Calculations on BaPd2Te4 (P21/m) with r2SCAN+rVV10 yield a number of electrons in occupied 5p states per Te atom of 4.4 and a centre of gravity of the occupied Te 5p states with respect to the top of the valence band of -2.61 eV.